Crystal, Space group, Theory, Shear sound speed (polycrystalline) [km s⁻¹], θ_D from the mean sound velocity [K]
cubic Ca4TeO3, #221, DFT (LDA), 3.686, 459.4
orthorhombic BaSrSi4 (barium strontium silicide), #20, DFT (r2SCAN), 3.141, 357.6
Ag2CdSiS2Se2, Fmm2, DFT (PBEsol), 1.802, 212.3
tetragonal B2NP, #115, DFT (LDA), 8.253, 1326
Zr8As3P, I4mm, MACE-MPA-0 (machine-learned potential), 2.977, 372.0
orthorhombic GaAl2Sb3 (gallium aluminum antimonide), #44, DFT (PBEsol), 2.519, 271.2
orthorhombic In4S4TeSe, #44, PET-OMAD-S (machine-learned potential), 1.571, 165.7
orthorhombic SnSi3O8, #47, DFT (PBEsol), 5.484, 872.8
Li2CdSiSe2Te2, C2, DFT (PBEsol), 1.686, 189.4
monoclinic TaNb3Ga4 intermetallic, #8, PET-MAD-S 1.6 (machine-learned potential), 2.785, 363.8
hexagonal Fr6O2IBr, #187, PET-MAD-S 1.6+D3(BJ) (machine-learned potential), 0.751, 72.49
Ir2Bi2SeS, P21, DFT (PBEsol), 2.445, 298.3